{"compound": "•Si≡C_3 centre near the polar-face 4H-SiC/SiO2 interface", "system": "0.8 Å into the 4H-SiC from interface 1, the Si face, (0001), of 4H-SiC against SiO2, total charge 0, reaction: Si• + HF → Si-F + H", "method": "HSE06", "remark": "one path at one site in one model; the released atom ends up bonded, not free; more than one step, with one saddle converged; not checked against measurements", "apparent reaction barrier measured from the isolated neutral dangling bond and gaseous HF [eV]": 1.06}
{"compound": "a Si dangling bond (backed by two O and one Si) near the interface of SiO2 on Si(001) (model 2)", "system": "0.9 Å into the amorphous SiO2 from interface 1, total charge 0, reaction: Si• + HF → Si-F + H", "method": "r²SCAN", "remark": "one path at one site in one model; a route with other bond changes is lower; the released atom ends up bonded, not free; an end point may not be fully relaxed; more than one step, with one saddle converged; not checked against measurements", "apparent reaction barrier measured from the isolated neutral dangling bond and gaseous HF [eV]": 0.61}